Formula & Symmetry & Method & n(Hf 5d) per atom summed over filled states & Centroid of the occupied Hf 5d PDOS (E$_F$ = 0) [eV] & n(In 5s) per atom summed over filled states & Centroid of the occupied In 5s PDOS (E$_F$ = 0) [eV] & n(In 5p) per atom summed over filled states & Centroid of the occupied In 5p PDOS (E$_F$ = 0) [eV] \\
\hline
HfInH & P$\bar{6}$m2, #187 & r²SCAN & 3.1 & -2.92 & 1.1 & -5.82 & 2.1 & -3.03 \\